Calculated properties

Compound & Space group & System & Method & Theoretical direct band gap [eV] \\
\hline
Al1 B1 N1 P1 & P3m1 & -1.5% uniaxial strain along [1-100] & mBJ & 2.209 \\